First-principles data

## SnPtLu (P-62m), r2SCAN structure
r2SCAN + spin-orbit coupling + Boltzmann transport with a constant mean free path results
remark: the same calculation in r2SCAN missed its lab check; so anisotropic that a polycrystal's value can lie far from the mean
ordinary Hall effect (OHE) coefficient in a weak a-axis magnetic field at 295 K (negative for electrons): 3.87 ×10⁻¹⁰ m³/C
ordinary Hall resistivity per unit field ρH/B at 295 K for weak B along c (negative for electron-like conduction): 30.2 ×10⁻¹⁰ m³/C
direction-averaged ordinary low-field Hall coefficient RH at 295 K (negative for electrons): 12.6 ×10⁻¹⁰ m³/C

## Ru5Mg2B4 (Pbam), r2SCAN structure, axes c < a < b
LAK + Boltzmann transport with a constant relaxation time results
remark: the same calculation in r2SCAN missed its lab check on Hall coefficients for a constant mean free path; a component's sign depends on the scattering that is assumed; so anisotropic that a polycrystal's value can lie far from the mean
ordinary Hall effect (OHE) coefficient in a weak a-axis magnetic field at 295 K (negative for electrons): 4.35 ×10⁻¹⁰ m³/C
ordinary RH (B ∥ b, B → 0, 295 K): 5.16 ×10⁻¹⁰ m³/C
ordinary Hall resistivity per unit field ρH/B at 295 K for weak B along c (negative for electron-like conduction): 2.98 ×10⁻¹⁰ m³/C
direction-averaged ordinary low-field Hall coefficient RH at 295 K (negative for electrons): 4.16 ×10⁻¹⁰ m³/C

## K2Cs (P63/mmc), r2SCAN structure
HSE06 + Boltzmann transport with a constant relaxation time results
remark: the same calculation in r2SCAN missed its lab check on Hall coefficients for a constant mean free path
ordinary Hall effect (OHE) coefficient in a weak a-axis magnetic field at 295 K (negative for electrons): -10.3 ×10⁻¹⁰ m³/C
ordinary Hall resistivity per unit field ρH/B at 295 K for weak B along c (negative for electron-like conduction): -5.12 ×10⁻¹⁰ m³/C
direction-averaged ordinary low-field Hall coefficient RH at 295 K (negative for electrons): -8.57 ×10⁻¹⁰ m³/C

## In2PtBa (Cmcm), r2SCAN structure, axes a < c < b
r2SCAN + Boltzmann transport with a constant mean free path results
remark: this method missed its lab check; the mean Hall coefficient's sign depends on the scattering that is assumed; the bands' parts of the mean Hall coefficient nearly cancel, so unequal scattering could change even its sign
ordinary Hall effect (OHE) coefficient in a weak a-axis magnetic field at 295 K (negative for electrons): -4.89 ×10⁻¹⁰ m³/C
ordinary RH (B ∥ b, B → 0, 295 K): 2.45 ×10⁻¹⁰ m³/C
ordinary Hall resistivity per unit field ρH/B at 295 K for weak B along c (negative for electron-like conduction): 0.392 ×10⁻¹⁰ m³/C
direction-averaged ordinary low-field Hall coefficient RH at 295 K (negative for electrons): -0.683 ×10⁻¹⁰ m³/C